DFT results

crystal & space group & functional & result \\
\hline
LaTiTaO6 & C2 & r2SCAN & effective mass of electrons along the crystallographic c axis 4.4 m_0; m_e* (⊥ bc) 9.2 m_0; electron m* (∥ b) 19 m_0 \\
LiPH₂Se₂ & #12 & r2SCAN+rVV10 & electron effective mass at 18° from the a axis 0.26 m_0; electron m* (∥ b) 0.62 m_0; effective electron mass at 18° to the ab-plane normal 1.3 m_0 \\
TlBi2PuO8 & C2/m & r2SCAN & electron m* (∥ b) 1.3 m_0; effective electron mass at 17° to the ab-plane normal 1.4 m_0; electron effective mass at 17° from the a axis 23 m_0 \\
KGaSe₂O₈ & #12 & r2SCAN & electron m* (∥ b) 0.40 m_0; electron effective mass along [100] 0.65 m_0; effective mass of electrons along the ab-plane normal 0.84 m_0 \\
RuCuLaSrO₆ & #7 & r2SCAN & electron m* (∥ b) 0.99 m_0; electron effective mass at 2° from the a axis 1.2 m_0; effective electron mass at 2° to the ab-plane normal 4.6 m_0 \\
Ba2HfO4 & Pbam & r2SCAN & effective mass of electrons along the crystallographic c axis 0.33 m_0; electron effective mass along [100] 0.92 m_0; electron m* (∥ b) 1.0 m_0 \\
KHBr & #12 & r2SCAN+rVV10 & electron effective mass at 11° from the a axis 0.54 m_0; electron m* (∥ b) 0.82 m_0; effective electron mass at 11° to the ab-plane normal 6.5 m_0 \\
Fe₂LiCsCl₈ & #12 & r2SCAN+U+rVV10 & electron eff. mass (4° off the (100) normal) 26 m_0; electron m* (∥ b) 40 m_0; effective mass of electrons at an angle of 4° to the crystallographic c axis 46 m_0 \\